crystal	system	theory	Eckart tunneling factor at the highest transition state (100 °C)	Eckart tunneling factor at the highest transition state (200 °C)	Eckart tunneling factor at the highest transition state (300 °C)	Eckart tunneling factor at the highest transition state (400 °C)
gas-phase oxidative addition Ru(COD)(CO)<sub>2</sub> + SiH<sub>2</sub>Cl<sub>2</sub> → RuH(SiHCl<sub>2</sub>)(COD)(CO)<sub>2</sub>	cod: 1,5-cyclooctadiene	ωB97M-V//ωB97X-D3(BJ)	1	1	1	1
protonolysis reaction IrCl(CO)<sub>3</sub>(g) + H<sub>2</sub>O<sub>2</sub>(g) → Ir(OOH)(CO)<sub>3</sub>(g) + HCl(g)	-	ωB97M-V//ωB97X-D3(BJ)	1	1	1	1